rigid-ion Morse (force field) predicts that Li₂CoGeO₄ (No. 10) (uniaxial [010] strain of +2%, laterally clamped) has a strain energy per atom of 3.786 meV/atom and a uniaxial stress (tension positive) of 6.585 GPa.
DFT-r2SCAN gives monoclinic barium bismuthate (No. 12) (uniaxial [010] strain of +1%, laterally clamped) a strain energy per atom of 0.966 meV/atom and a uniaxial stress (tension positive) of 1.871 GPa.